Task: estimate the PBEsol result for PbTa2 (I4/mmm).
Answer: near-Fermi-level density of states (DOS, window half-width ≈ 0.2 eV) 0.427 states/eV per atom, mean Fermi speed 5.260 10⁵ m/s, Hill shear modulus 79.55 GPa, E_Hill 204.4 GPa, elastic stiffness constant C11 245.8 GPa and elastic stiffness constant C12 140.6 GPa